Crystal	Space group	Case	Method	Result
Ta3WRu2	-	(101) film, about 9 Å thick ({310} on the underlying cubic axes), with Cu for the outermost Ru	GGA-PBEsol	mean distance to the nearest neighbour 2.662 Å; height between the outermost atoms 7.858 Å; distance from a replaced site to the nearest atom of the rest of the film 2.628 Å
Ti2CrCo	Fm-3m	(110) surface, 8.4 Å film	GGA-PBEsol	mean distance to the nearest neighbour 2.487 Å; distance between the film's outermost nuclei 6.318 Å; shortest distance between two atoms 2.415 Å
MgCu₂SiS₂Se₂(110)	Fmm2	d_slab = 13.8 Å	r²SCAN	mean distance to the nearest neighbour 2.248 Å; distance between the film's outermost nuclei 13.63 Å; shortest distance between two atoms 2.038 Å
BaRh₂Sb(101̄0)	R3̄m	d_slab = 7.8 Å	r²SCAN	mean distance to the nearest neighbour 2.689 Å; distance between the film's outermost nuclei 6.318 Å; shortest distance between two atoms 2.504 Å
Hf₆GaBi₂(101̄0)	P6̄2m	d_slab = 6.6 Å	r²SCAN	mean distance to the nearest neighbour 2.794 Å; distance between the film's outermost nuclei 4.757 Å; shortest distance between two atoms 2.660 Å
WMoGe₂(112̄0)	P6̄m2	d_slab = 6.3 Å	r²SCAN	mean distance to the nearest neighbour 2.528 Å; distance between the film's outermost nuclei 5.596 Å; shortest distance between two atoms 2.460 Å
In₆HgTe₄(110)	P1̄	d_slab = 12.1 Å	r²SCAN	mean distance to the nearest neighbour 2.964 Å; distance between the film's outermost nuclei 11.46 Å; shortest distance between two atoms 2.857 Å
CoAg₃Zn₄(110)	P4/mmm	d_slab = 4.0 Å	r²SCAN	mean distance to the nearest neighbour 2.576 Å; distance between the film's outermost nuclei 2.373 Å; shortest distance between two atoms 2.358 Å
Ru4PdSi5	P4/mmm	(110) surface, 6.2 Å film	r²SCAN	mean distance to the nearest neighbour 2.477 Å; distance between the film's outermost nuclei 4.310 Å; shortest distance between two atoms 2.419 Å
TiNi₆Ge₆(101̄1)	P6/mmm	d_slab = 7.5 Å	GGA-PBEsol	mean distance to the nearest neighbour 2.397 Å; distance between the film's outermost nuclei 6.099 Å; shortest distance between two atoms 2.329 Å
FeGaAl(100)	I4mm	d_slab = 12.1 Å	r²SCAN	mean distance to the nearest neighbour 2.526 Å; distance between the film's outermost nuclei 11.16 Å; shortest distance between two atoms 2.468 Å
MgPb₃S₄(101̄0)	R3̄m	d_slab = 5.8 Å	r²SCAN	mean distance to the nearest neighbour 2.585 Å; distance between the film's outermost nuclei 6.768 Å; shortest distance between two atoms 2.342 Å
LiCrGe2O6	C2/c	(010) surface, 8.5 Å film	HSE	mean distance to the nearest neighbour 1.742 Å; distance between the film's outermost nuclei 10.64 Å; shortest distance between two atoms 1.651 Å
ZrPd2Si2	Cmc21	(010) surface, 5.6 Å film	r²SCAN	mean distance to the nearest neighbour 2.440 Å; distance between the film's outermost nuclei 4.392 Å; shortest distance between two atoms 2.353 Å
Mg3ZrPt2	Pmc21	(110) surface, 7.4 Å film	r²SCAN	mean distance to the nearest neighbour 2.624 Å; distance between the film's outermost nuclei 6.742 Å; shortest distance between two atoms 2.528 Å
orthorhombic dimolybdenum carbide(110)	-	d_slab = 7.4 Å	r²SCAN	mean distance to the nearest neighbour 2.032 Å; distance between the film's outermost nuclei 6.112 Å; shortest distance between two atoms 1.964 Å